At the harmonic transition-state theory on r²SCAN+rVV10//rev-vdW-DF2 level, the surface reaction CCHCH(O)CHCCC_ads → CCHCH(O)CHCC_ads + C$_{ads}$ over Ru(10$\bar{1}$1) (remark: the same calculation in rev-vdW-DF2 missed its lab check on barriers) shows a log10 of the forward rate constant in s⁻¹ (200 °C) of -1.2, a log10 of the forward rate constant in s⁻¹ (300 °C) of 1.3, a log10 of the forward rate constant in s⁻¹ (400 °C) of 3.1 and a log10 of the backward rate constant in s⁻¹ (300 °C, per site at unit coverages) of -6.8.